{"formula": "Ga diffusion within the Σ5 symmetric tilt grain boundary with (210) boundary plane and [001] tilt axis in fcc Al", "xc": "r2SCAN", "remark": "this method missed its lab check", "segregation energy from its most stable site in bulk Al (negative if bound) [eV]": -0.28}